First-principles data

r2SCAN gives H at the Σ5 (310)[001] symmetric tilt grain boundary in bcc Mo (most stable site, one solute atom per 0.78 nm²) a distance from the H solute to the nearest Mo atom of 2.00 Å, a Bader charge on the H solute atom of -0.45 e and a site volume of the H solute from Voronoi tessellation of 10.3 Å^3.